Calculated properties

HfPdGe in Cmc21 / DFT-PBEsol / N(E) within ~0.4 eV of E_F 0.260 states/eV per atom
MAX-phase Ti2CGe, neutral vacancy on the carbon sublattice, cell size N_atoms = 32 / DFT-PBEsol / N(E) within ~0.4 eV of E_F 0.493 states/eV per atom
orthorhombic TiLaO3, cadmium at the lanthanum position, doped with 25% cadmium / r²SCAN+D3(BJ) / N(E) within ~0.4 eV of E_F 0.434 states/eV per atom
Ca2Pd4InSn in P-3m1, neutral Ca-on-Sn antisite, 32-atom cell / DFT-r2SCAN / N(E) within ~0.4 eV of E_F 0.438 states/eV per atom
hexagonal Ti3Sc in No. 194, hafnium at the scandium position, 1 in every 6 substituted / r²SCAN+SOC / N(E) within ~0.4 eV of E_F 1.086 states/eV per atom
rhombohedral Al3MnLa in No. 166 / SCAN+rVV10 / N(E) within ~0.4 eV of E_F 0.340 states/eV per atom
rhombohedral Hf2CSb in No. 166, germanium at the antimony position, 1 in every 7 substituted / r²SCAN+SOC / N(E) within ~0.4 eV of E_F 0.491 states/eV per atom
rhombohedral Al5NiCo2 in No. 166 / vdW-DF-cx / N(E) within ~0.4 eV of E_F 0.848 states/eV per atom / degree of spin polarisation around E_F -46.93 % / largest local magnetic moment (spin contribution) 1.262 μ_B
Heusler FeCo2Ge in Fm-3m, Au substituting for Ge, 1 in 8 / DFT-r2SCAN / N(E) within ~0.4 eV of E_F 0.303 states/eV per atom / net spin magnetisation per cell 45.15 μ_B / largest local magnetic moment (spin contribution) 3.096 μ_B
HfAuAg in I4mm, neutral Ag vacancy, 27-atom cell / r²SCAN+rVV10 / N(E) within ~0.4 eV of E_F 0.468 states/eV per atom
ZrRh3Zn2 in P-3m1, Hf substituting for Zr, 1 in 6 / DFT-HSE06 / N(E) within ~0.4 eV of E_F 0.281 states/eV per atom
L10 PtCo, iridium at the platinum position, doped with 12.5% iridium / DFT-HSE06 / N(E) within ~0.4 eV of E_F 0.374 states/eV per atom / degree of spin polarisation around E_F -34.08 % / net spin magnetisation per cell 21.23 μ_B / largest local magnetic moment (spin contribution) 2.487 μ_B
hexagonal CuYSi in No. 194, neutral yttrium self-interstitial, cell size N_atoms = 24 / DFT-PBEsol / N(E) within ~0.4 eV of E_F 0.477 states/eV per atom
monoclinic VMo3Te2Se6 in No. 6 / r²SCAN-L / N(E) within ~0.4 eV of E_F 0.431 states/eV per atom
trigonal Zr5Te6 in No. 164, lead at the zirconium position (site 4 of 4), 1 in every 15 substituted / HSE12 / N(E) within ~0.4 eV of E_F 0.367 states/eV per atom
ScCoNiGe2 in I-4m2 / DFT-PBEsol / N(E) within ~0.4 eV of E_F 0.701 states/eV per atom / degree of spin polarisation around E_F 5.49 % / largest local magnetic moment (spin contribution) 0.584 μ_B
Pt5AgZn6 in Cmmm, neutral Pt vacancy (site 1 of 3), 36-atom cell / DFT-r2SCAN / N(E) within ~0.4 eV of E_F 0.234 states/eV per atom
monoclinic Al5CuRh6 in No. 12, neutral rhodium on the aluminum site (site 1 of 3), cell size N_atoms = 36 / MS1 / N(E) within ~0.4 eV of E_F 0.339 states/eV per atom
Ti3Se4 in P63/m, Nb substituting for Ti, 1 in 12 / DFT-PBEsol (remark: doubtful: the average over energy may be far from the value at the Fermi level itself, and can even change the other way) / N(E) within ~0.4 eV of E_F 0.556 states/eV per atom
tetragonal Co3FeZr4 in No. 139 / DFT-PBEsol (remark: doubtful: it relaxed to a cell whose proportions differ from the given one's by over 8%) / N(E) within ~0.4 eV of E_F 0.901 states/eV per atom / degree of spin polarisation around E_F 8.61 % / largest local magnetic moment (spin contribution) 0.947 μ_B
L10 IrV, arsenic at the iridium position, 1 in every 16 substituted / HSE12s / N(E) within ~0.4 eV of E_F 0.559 states/eV per atom
orthorhombic Zn2RhIr2Y3Mg in No. 38, neutral vacancy on the magnesium sublattice, cell size N_atoms = 36 / HISS / N(E) within ~0.4 eV of E_F 0.347 states/eV per atom
Mn4Ir3PtSn4 in P-43m / TM (remark: not the ground state) / N(E) within ~0.4 eV of E_F 0.757 states/eV per atom / degree of spin polarisation around E_F -29.78 % / largest local magnetic moment (spin contribution) 3.658 μ_B / mixing enthalpy with respect to F-43m MnPtSn and F-43m MnIrSn 2.082 meV/atom
tetragonal In5CoLa in No. 123 / AM05 / N(E) within ~0.4 eV of E_F 0.490 states/eV per atom
hexagonal Al3Ga2RuSc3 in No. 189 / SG4 / N(E) within ~0.4 eV of E_F 0.570 states/eV per atom
BaTeSe2 in P4mm / DFT-r2SCAN / N(E) within ~0.4 eV of E_F 0.206 states/eV per atom
Mg3WRh4 in I4/mmm, neutral Rh-on-W antisite, 32-atom cell / r²SCAN+SOC / N(E) within ~0.4 eV of E_F 0.432 states/eV per atom
tetragonal CuSc4Mg3 in No. 123, cadmium at the magnesium position (13-fold site), 1 in every 12 substituted / DFT (LDA) / N(E) within ~0.4 eV of E_F 1.118 states/eV per atom
tetragonal Al3NiRhRu in No. 99 / DFT-r2SCAN / N(E) within ~0.4 eV of E_F 0.298 states/eV per atom
WPt2Cu in P4/mmm / N12 / N(E) within ~0.4 eV of E_F 0.509 states/eV per atom
tetragonal Cr2WTa in No. 123, neutral vacancy on the chromium sublattice, cell size N_atoms = 32 / DFT-r2SCAN / N(E) within ~0.4 eV of E_F 0.698 states/eV per atom
triclinic Al5GaN3As3 in No. 1, neutral vacancy on the aluminum sublattice (next to 5 As), cell size N_atoms = 24 / DFT-PBEsol / N(E) within ~0.4 eV of E_F 0.201 states/eV per atom